BiMnF6 (space group P21/m) | r2SCAN+U+rVV10 | formation energy per atom: -2.69 eV atom⁻¹
W<sub>4</sub>CrCo<sub>6</sub>Si (space group R-3m) | r²SCAN | formation energy per atom: -0.02 eV atom⁻¹
vanadium dioxide(M1) (space group P2<sub>1</sub>/c), NM calculation | r²SCAN | formation energy per atom: -2.57 eV atom⁻¹ [experimental value: VO2 (P21/c): formation enthalpy = -738 kJ/mol (298 K)]
Y<sub>2</sub>Be<sub>2</sub>SiO<sub>7</sub> (space group P-42<sub>1</sub>m) | r²SCAN | formation energy per atom: -3.45 eV atom⁻¹
BaCoGaN<sub>2</sub> (space group P2<sub>1</sub>/c) | r²SCAN | formation energy per atom: -0.11 eV atom⁻¹
SnNb<sub>2</sub>O<sub>7</sub> (space group Pnna) | r2SCAN+rVV10 | formation energy per atom: -2.60 eV atom⁻¹
Mg4Hf4V3N11 (space group C2/m) | r²SCAN | formation energy per atom: -1.52 eV atom⁻¹
TiSbTe4 (space group P3) | r2SCAN+rVV10 | formation energy per atom: -0.45 eV atom⁻¹
LaV<sub>2</sub>Ag (space group Cmcm) | r²SCAN | formation energy per atom: -0.07 eV atom⁻¹
Sr2Mg3O5 (space group Pmmn) | r²SCAN | formation energy per atom: -2.90 eV atom⁻¹
GeBO<sub>3</sub> (space group C2) | r²SCAN | formation energy per atom: -1.98 eV atom⁻¹
MgNb<sub>2</sub>RuSe<sub>6</sub> (space group P-1) | r2SCAN+rVV10 | formation energy per atom: -0.96 eV atom⁻¹
ZrTaV<sub>2</sub>Se<sub>6</sub> (space group P2<sub>1</sub>) | r2SCAN+rVV10 | formation energy per atom: -1.16 eV atom⁻¹
ZnGaPO (space group Pca2<sub>1</sub>) | r2SCAN+rVV10 | formation energy per atom: -1.00 eV atom⁻¹
TiCoPd<sub>2</sub> (space group P4/mmm) | r²SCAN | formation energy per atom: -0.47 eV atom⁻¹
CaZn<sub>3</sub>Fe<sub>8</sub>O<sub>16</sub> (space group C2) | HSE06 | formation energy per atom: -1.79 eV atom⁻¹
BiCu(CO<sub>3</sub>)<sub>2</sub> (space group P2<sub>1</sub>/c) | r2SCAN+rVV10 | formation energy per atom: -1.27 eV atom⁻¹
indium oxide (space group C2/m), NM calculation | r²SCAN | formation energy per atom: -1.76 eV atom⁻¹ [experimental value: In2O3 (Ia-3): formation enthalpy = -1.88 eV/atom (298 K)]
NiCo<sub>3</sub>S<sub>4</sub> (space group P-3m1) | r2SCAN+rVV10 | formation energy per atom: -0.49 eV atom⁻¹
YPSe3 (space group P21) | r2SCAN+rVV10 | formation energy per atom: -1.08 eV atom⁻¹
Sr2ZnSiS5 (space group P21/c) | r²SCAN | formation energy per atom: -1.59 eV atom⁻¹
YAu<sub>3</sub>O<sub>6</sub> (space group P-1) | r²SCAN | formation energy per atom: -1.08 eV atom⁻¹
Rh<sub>2</sub>FeIn (space group P4/mmm) | r²SCAN | formation energy per atom: -0.33 eV atom⁻¹
CoGa2O5 (space group P-1) | r2SCAN+U | formation energy per atom: -1.63 eV atom⁻¹
LaTiSbS<sub>6</sub> (space group Cmc2<sub>1</sub>) | r2SCAN+rVV10 | formation energy per atom: -1.10 eV atom⁻¹
BeSnN<sub>2</sub> (space group P2<sub>1</sub>) | r2SCAN+rVV10 | formation energy per atom: -0.49 eV atom⁻¹
CeClF (space group P4<sub>2</sub>/mmc) | r2SCAN+U | formation energy per atom: -2.94 eV atom⁻¹
PmScSiO<sub>5</sub> (space group P4/nmm) | r²SCAN | formation energy per atom: -3.29 eV atom⁻¹
V<sub>5</sub>Mn<sub>2</sub>Zn<sub>3</sub> (space group Pmma) | r²SCAN | formation energy per atom: -0.11 eV atom⁻¹
Ga<sub>2</sub>TiO<sub>2</sub> (space group Pmma) | r²SCAN | formation energy per atom: -1.61 eV atom⁻¹
B (space group C2), no spin | r²SCAN | formation energy per atom: 0.07 eV atom⁻¹ [experimental value: B (amorphous): formation enthalpy = 0.9 kcal/mol, or 0.039 eV/atom (298.15 K, relative to beta crystalline boron)]
GeSbSe (space group P-3m1) | r2SCAN+rVV10 | formation energy per atom: -0.10 eV atom⁻¹